| Compound | System | Method | Remark | Result |
|---|---|---|---|---|
| gaseous Ru(Me-amd)2 | name: bis(N,N'-dimethylacetamidinato)ruthenium | ωB97M-V//ωB97X-D3(BJ) | the singlet is spin-contaminated, so the true gap is probably about twice this | E(singlet) − E(triplet) 0.33 eV |
| SiH$_2$ on clean NiSi(010) (Pnma setting, b the shortest axis) | molecular adsorption, coverage 0.89 nm⁻² | rev-vdW-DF2 | not checked against measurements; the thin slab distorts; the surface is metastable, as it has a lower form; at best metastable, as a reacted form is lower in r2SCAN+rVV10; a bond of the surface opens | E$_{slab}$+ads − E$_{slab}$ − E$_{ads}$,free -3.60 eV |
| the reaction CH2N* → HCN* + H* on Al/Ir-terminated IrAl(110) | - | harmonic transition-state theory on optB88-vdW//rev-vdW-DF2 | the same calculation in rev-vdW-DF2 missed its lab check on barriers | log10 of the forward rate constant in s⁻¹ at 200 °C 1.3; log10 of the forward rate constant in s⁻¹ at 300 °C 3.4; log10 of the forward rate constant in s⁻¹ at 400 °C 4.9; log10 of the reverse reaction rate per site in s⁻¹ at unit coverages and 300 °C 4.6 |
| RuH(PF$_3$)$_3$ adsorbed on the Al-terminated RuAl(100) surface | - | optB88-vdW//rev-vdW-DF2 | the same calculation in rev-vdW-DF2 missed its lab check | formation energy referenced to solid Ru and gas-phase HF, PH$_3$ and H$_2$ -8.70 eV |